| Crystal | System | Method | Remark | Result |
|---|---|---|---|---|
| low-cristobalite SiO2 (101) facet carrying trimethylsilyloxy groups at 2.4/nm² and OH at 2.4/nm² | C atom (in a molecule with no bond to the surface; bonded to 3 H and C; 3.3 Å above the adsorbate-free surface's top heavy atom) of intact adsorbed acetylacetone (enol), areal coverage of 0.61 per square nanometer | r2SCAN ΔSCF on r2SCAN+rVV10 geometries | its lab check passed, but had no case like this; one of several forms of this termination; at best metastable, as a reacted form is lower | core-level C 1s binding energy (from the vacuum level of the adsorbate-free surface, calibrated to one measured line) 291.08 eV |
| bare Mo(110) surface | C atom (in CH3; bonded to 3 H, and to 3 Mo of the surface) of the adsorbed product of the step SiMe3* → SiMe2* + Me* (earlier: SiMe3(NMe2) dissociates at its bond to NMe2), areal coverage of 0.89 per square nanometer | r2SCAN ΔSCF on r2SCAN+rVV10 geometries | its lab check passed, but had no case like this; the product may have lower forms | core-level C 1s binding energy (from the Fermi level, calibrated to one measured line) 284.28 eV |
| bare Ru(0001) | C atom (in C2H5; bonded to 2 H and C, and to 3 Ru of the surface) of the adsorbed product of the step ZnEt2 → ZnEt* + Et*, coverage 0.99 per nm² | r2SCAN ΔSCF on r2SCAN+rVV10 geometries | its lab check passed, but had no case like this; the product may have lower forms | core-level C 1s binding energy (from the Fermi level, calibrated to one measured line) 284.36 eV |